Computed values

At the r²SCAN ΔSCF on r²SCAN+rVV10 geometries level, a C atom (bonded to 3 H and N; C-N 1.45 Å; one of 3 alike) of intact adsorbed Hf(NEtMe)4 on low-cristobalite SiO2(101) with surface fluorine at an areal density of 4.9 nm⁻² (θ = 0.61 nm⁻²) (remark: its lab check passed, but had no case like this) shows a C 1s binding energy (referenced to the vacuum level of the adsorbate-free surface, calibrated to one measured line) of 291.18 eV.
At the RPBE ΔSCF on r²SCAN+rVV10 geometries level, a C atom (bonded to 3 H and O; one of 3 alike) of intact adsorbed PO(OMe)3 on bare Cu(111) (coverage 1.14 per nm²) (remark: its lab check passed, but had no case like this; the hole is probably overscreened in this small cell) shows a C 1s binding energy (referenced to the Fermi level, calibrated to one measured line) of 287.29 eV.